First-principles data

- molybdenum (space group Im-3m, #229), cleavage along a (100) plane doped with Se at Mo sites, Se coverage 2.52 atoms nm⁻² or 1 per 4 primitive 1×1 cells, no net cell charge, cleavage through a 1.58 Å interlayer gap: PBEsol on rescaled r²SCAN geometries (remark: not checked against measurements; may be of another magnetic state) change in the rigid work of separation per Se atom (from the pure crystal's) -2.94 eV, peak traction (in rigid separation, estimated at r2SCAN's peak opening) 36.5 GPa, relative change in the peak traction (from the pure crystal's, estimated at r2SCAN's peak opening) -13.5 %